Simulation summary

TiO$_{2}$ [No. 29], on the lattice of HfO2
functional: GGA-PBEsol
CBM effective mass: 4.52 m_0
measured: unstrained TiO2 (anatase, I41/amd): electron mass = 1 m_e (smallest effective mass, slightly oxygen-deficient)

Bi$_{2}$InGaO$_{6}$ [No. 187]
functional: DFT-LDA
mean atomic volume: 14 Å³ per atom

Ge$_{9}$Si [No. 160], +2.4% biaxial strain in the (0001) plane, other dimensions held
functional: DFT-LDA
mean nearest-neighbour distance: 2.444 Å
d$_{min}$(Ge–first shell): 2.401 Å
maximum distance from Ge to its first-shell neighbors: 2.474 Å

monoclinic Mo4 S1 Se1 Te6 [No. 6]
functional: r2SCAN meta-GGA
CBM effective mass: 0.57 m_0

Mo2 Re1 S6 [No. 156], -3% biaxial strain in the (0001) plane
functional: PBE+D3(BJ)
mean atomic volume: 17 Å³ per atom

Mn2AsBr [P3m1], at 1 GPa
functional: r2SCAN+rVV10
theoretical band-gap energy: 0.0 eV

PbC [No. 166]
functional: AM05
mean atomic volume: 21 Å³ per atom

stannite-type Cu$_{2}$ZnSnSe$_{4}$, -0.8% biaxial strain in the (001) plane
functional: GGA-PBEsol
theoretical band-gap energy: 0.0 eV
measured: unstrained Cu2ZnSnSe4 (kesterite): band gap = 1.0 eV (direct)